DFT results

Calculations on dissociative electron ionisation of an isolated SiH(NCO) molecule into SiH⁺, neutral NCO and 2 outgoing electrons with PBE0-D3(BJ)//ωB97X-D3(BJ) (remark: not checked against measurements) yield a thermochemical onset at 0 K of 12.74 eV.